| Crystal | Symmetry | System | Method | Remark | Result | observed |
|---|---|---|---|---|---|---|
| Si3Sn2 | Cm | substitutional In on the Sn site (site 1 of 4), substitution level 1/12 | vdW-DF3-opt2 | - | DOS near E_F (about ±0.4 eV) 0.100 states/eV per atom | - |
| La3NiPt2Sn3 | P-62m | (10-10) face, film thickness 6.6 Å | r2SCAN meta-GGA | - | γ_surf 1.15 J m⁻² | - |
| Nb2Sn3 | Cmce | (001) surface, 7.1 Å film | r2SCAN meta-GGA | - | WF 4.25 eV | - |
| Zn5S2SeTe2 | Cm | - | DFT (PBEsol) | - | ΔE_f -0.59 eV/atom | - |
| Ge7S2Se2Te3 | Cm | - | r2SCAN meta-GGA | - | theoretical largest spacing between adjacent energy levels near the Fermi level 0.452 eV; theoretical energy gap between occupied and unoccupied states 0.452 eV | - |
| CaHfLa2O6 | R3 | substitutional Sb on the Hf site, substitution level 1/4 | TASK | - | net magnetic moment of the simulation cell (spin only) 0.998 Bohr magnetons; max. atomic spin moment m_s 0.288 Bohr magnetons | - |
| Bi5SbS4Te5 | P1 | neutral Bi vacancy (site 2 of 5), 30-atom cell, from the pure elements | rVV10 | doubtful | defect formation enthalpy ΔH_f 1.80 eV | - |
| IrPt3Ge4 | Pm | neutral Ge vacancy (next to 1 Ir and 5 Pt), 32-atom cell | r2SCAN meta-GGA | - | average outward displacement of the defect's nearest neighbors 0.021 Å; largest displacement of a host atom 0.158 Å | - |
| I4Na3Tl | Cmmm | - | SCAN | - | ΔE_f -1.37 eV/atom | - |
| cubic boron monophosphide | - | substitutional Bi on the P site, substitution level 1/27 | DD-r2SCANH | - | theoretical largest spacing between adjacent energy levels near the Fermi level 1.818 eV; theoretical energy gap between occupied and unoccupied states 1.818 eV | undoped BP (F-43m): band gap 2.0 eV (298 K) |
| Ba2DySbS6 | Fm-3m | - | HSEsol | - | max. atomic spin moment m_s 4.901 Bohr magnetons | - |
| In2PSb | Ima2 | (100) face, film thickness 10.9 Å | DFT (PBEsol) | - | E_vac − E_VBM 4.76 eV | - |